First-principles data

r2SCAN+rVV10 run on initially clean Ag(100) after adsorption of 12.0 O atoms per nm², removal of one surface atom as AgO(g), lateral cell area of 1.33 nm² (remark: not checked against measurements; a rebuilt layer, which a real surface needn't reach; an upper bound) finished: ΔE_rem (minimum over sites found, any ligands supplied by the surface) = 4.79 eV
rev-vdW-DF2//r2SCAN+rVV10 run on diamond(100)-(2×1), with one H on each dimer atom, after replacing 11.9 H per nm² by Br, removal of one surface atom as CBr2(g), lateral cell area of 1.01 nm² (remark: not checked against measurements; a rebuilt layer, which a real surface needn't reach; an upper bound; its electronic state is in doubt) finished: ΔE_rem (minimum over sites found, any ligands supplied by the surface) = 6.05 eV
RPBE//r2SCAN+rVV10 run on rearranged form of hydroxylated hexagonal La2O3(0001), with OH, after adsorbing 5.0 HF per nm², removal of one surface atom as H2O(g), 1.20 nm² cell (remark: not checked against measurements; a rebuilt layer, which a real surface needn't reach; an upper bound) finished: ΔE_rem (minimum over sites found, any ligands supplied by the surface) = 0.86 eV
RPBE//r2SCAN+rVV10 run on 5.6 HF/nm² adsorbed on hydroxylated monoclinic ZrO2(001) with an initial bridging-OH coverage of 7.5 nm⁻², removal of one surface atom as H2O(g), lateral cell area of 1.07 nm² (remark: not checked against measurements; a lower structure may exist; a rebuilt layer, which a real surface needn't reach; an upper bound) finished: ΔE_rem (minimum over sites found, any ligands supplied by the surface) = 0.13 eV
rev-vdW-DF2//r2SCAN+rVV10 run on 4H-SiC(11-20) with 7.5 S per nm² adsorbed onto the initially bare surface, removal of one surface atom as SiS(g), lateral cell area of 1.07 nm² (remark: not checked against measurements; an upper bound) finished: ΔE_rem (minimum over sites found, any ligands supplied by the surface) = 5.49 eV
HSE06//r2SCAN+rVV10 run on clean SrO-terminated tetragonal SrTiO3(001) surface after substitution of 7.4 O nm⁻² by 2 F each, removal of one surface atom as TiF4(g), lateral cell area of 1.21 nm² (remark: not checked against measurements; a rebuilt layer, which a real surface needn't reach; an upper bound) finished: ΔE_rem (minimum over sites found, any ligands supplied by the surface) = 4.66 eV
rev-vdW-DF2//r2SCAN+rVV10 run on initially bare ZrN(100), after adsorbing 2.4 O per nm², removal of one surface atom as Zr(g), 0.84 nm² cell (remark: not checked against measurements; a rebuilt layer, which a real surface needn't reach; an upper bound) finished: ΔE_rem (minimum over sites found, any ligands supplied by the surface) = 9.19 eV
r2SCAN+rVV10 run on initially clean Au(100) after adsorption of 17.8 H atoms per nm², removal of one surface atom as Au(g), lateral cell area of 1.34 nm² (remark: not checked against measurements; a rebuilt layer, which a real surface needn't reach; an upper bound) finished: ΔE_rem (minimum over sites found, any ligands supplied by the surface) = 4.03 eV
RPBE//r2SCAN+rVV10 run on H-passivated Ge(111) (one H per top Ge atom) in which 7.2 H/nm² have been swapped for F, removal of one surface atom as GeF2(g), lateral cell area of 1.25 nm² (remark: not checked against measurements; an upper bound) finished: ΔE_rem (minimum over sites found, any ligands supplied by the surface) = 1.30 eV
r2SCAN+rVV10 run on clean Si0.5Ge0.5(100)-p(2×2) with asymmetric dimers after uptake of 4.9 HF/nm², removal of one surface atom as SiF4(g), lateral cell area of 1.23 nm² (remark: not checked against measurements; a rebuilt layer, which a real surface needn't reach; an upper bound; one random arrangement of the alloy) finished: ΔE_rem (minimum over sites found, any ligands supplied by the surface) = 1.85 eV
r2SCAN+rVV10 run on Si(111), with one F on each top Si atom, after adsorbing 10.4 F per nm², removal of one surface atom as SiF4(g), 1.15 nm² cell (remark: not checked against measurements; a rebuilt layer, which a real surface needn't reach; an upper bound) finished: ΔE_rem (minimum over sites found, any ligands supplied by the surface) = 0.93 eV
HSE06//r2SCAN+rVV10 run on fluorinated MgO(111) with 13.1 bridging fluorine atoms per nm², after uptake of 2.2 HF per nm², removal of one surface atom as MgF2(g), lateral cell area of 0.92 nm² (remark: not checked against measurements; an upper bound) finished: ΔE_rem (minimum over sites found, any ligands supplied by the surface) = 4.52 eV
RPBE//r2SCAN+rVV10 run on β-Si3N4(10-10) bearing 4.5 NH2 and 4.5 NH per nm², following the adsorption of 4.5 HCl per nm², removal of one surface atom as NH3(g), lateral cell area of 1.32 nm² (remark: not checked against measurements; an upper bound) finished: ΔE_rem (minimum over sites found, any ligands supplied by the surface) = 1.16 eV
RPBE//r2SCAN+rVV10 run on initially clean W(100) after adsorption of 20.0 F atoms per nm², removal of one surface atom as WF4(g), lateral cell area of 0.80 nm² (remark: not checked against measurements; a rebuilt layer, which a real surface needn't reach; an upper bound; r2SCAN+rVV10's magnetism here may be an artefact) finished: ΔE_rem (minimum over sites found, any ligands supplied by the surface) = 1.37 eV